DFT results

hexagonal VPd₃ (P6₃/mmc, No. 194) by DFT (LDA) -> net magnetization 0.27 μB per atom